DFT results

InAl2N2P in P3m1, V(P)⁰, 24-atom cell, from the pure elements
functional: PBEsol
formation energy E_f: 2.04 eV

hafnium zirconium nitride (HfZr3N4) in P-1, V(N)⁰ (next to 1 Hf and 5 Zr), 32-atom cell, from the pure elements
functional: TPSS
remark: doubtful: it includes the strain energy of another functional's geometry
formation energy E_f: 3.35 eV